Computed values

formula  symmetry  functional  result
Zr4Ir7Si6  Im-3m, #229  r²SCAN  Zr 4d orbital occupancy per atom 3.0; occupied Zr 4d band center relative to the Fermi level -3.94 eV; Ir 5d orbital occupancy per atom 8.0; occupied Ir 5d band center relative to the Fermi level -4.24 eV; Si 3p orbital occupancy per atom 2.9; occupied Si 3p band center relative to the Fermi level -4.95 eV
Cs2LiCu2Br6  C2/m, #12  r2SCAN+U+rVV10  Cs 5p orbital occupancy per atom 6.0; occupied Cs 5p band center relative to the valence band maximum -7.14 eV; Cu 3d orbital occupancy per atom 9.7; occupied Cu 3d band center relative to the valence band maximum -2.50 eV; Br 4p orbital occupancy per atom 5.6; occupied Br 4p band center relative to the valence band maximum -1.93 eV
La3Zn9Ga2  Immm, #71  r²SCAN  Ga 4s orbital occupancy per atom 1.4; occupied Ga 4s band center relative to the Fermi level -6.27 eV; Ga 4p orbital occupancy per atom 3.0; occupied Ga 4p band center relative to the Fermi level -2.64 eV
Y3As2S  P-3m1, #164  r²SCAN  Y 4d orbital occupancy per atom 2.0; As 4s orbital occupancy per atom 1.5; occupied As 4s band center relative to the Fermi level -11.22 eV; As 4p orbital occupancy per atom 4.0; occupied As 4p band center relative to the Fermi level -3.12 eV; S 3p orbital occupancy per atom 4.7